DFT results

[LDA] LiCd2GaSe2S2 (space group Fmm2) (remark: doubtful: it includes the strain energy of another functional's geometry): energy of mixing from LiCd2GaS4 and LiCd2GaSe4 in the I-42m structure = 4.727 meV/atom